Simulation summary

When Fe₁₁Ge₅ [No. 221] is calculated with PBEsol+DMFT, the largest lasting moment of a d shell in the paramagnet is 2.481 μB and the largest instantaneous moment of a d shell is 2.700 μB.
When CoGa₂Ir [No. 225] is calculated with PBEsol+DMFT, the largest lasting moment of a d shell in the paramagnet is 0.368 μB and the largest instantaneous moment of a d shell is 1.419 μB.
When PdTa [No. 123] is calculated with PBEsol+DMFT, the largest lasting moment of a d shell in the paramagnet is 0.026 μB, the largest instantaneous moment of a d shell is 0.821 μB and the mass enhancement of the quasiparticles is 1.011.
When C substituting for O in GdVO4 [I41/amd] (1 in 24) is calculated with PBEsol+DMFT, the largest lasting moment of a d shell in the paramagnet is 0.249 μB and the largest instantaneous moment of a d shell is 1.527 μB.
When AlCuNi₆ [No. 12] is calculated with PBEsol+DMFT, the largest lasting moment of a d shell in the paramagnet is 0.229 μB, the largest instantaneous moment of a d shell is 1.015 μB and the mass enhancement of the quasiparticles is 1.887.
When V(Mg)× in Mg₂MnSe₃ [No. 8] (30-atom simulation cell) is calculated with PBEsol+DMFT (remark: not the ground state), the largest lasting moment of a d shell in the paramagnet is 4.677 μB and the largest instantaneous moment of a d shell is 4.716 μB.
We ran PBEsol+DMFT on the (112̄0) surface of FeSbV [No. 194] (d_slab = 8.7 Å) and found that its largest lasting moment of a d shell in the paramagnet is 2.015 μB and its largest instantaneous moment of a d shell is 2.442 μB.
We ran PBEsol+DMFT on Ni₇Pd₅ [No. 12] and found that its largest lasting moment of a d shell in the paramagnet is 0.636 μB, its largest instantaneous moment of a d shell is 1.054 μB and its mass enhancement of the quasiparticles is 2.983.